Sc₂Ir intermetallic [Fd-3m], W dopant on a Sc site (6-fold site), 1/16 substitution / TM / average DOS within approximately ±0.4 eV of the Fermi level 0.809 states/eV per atom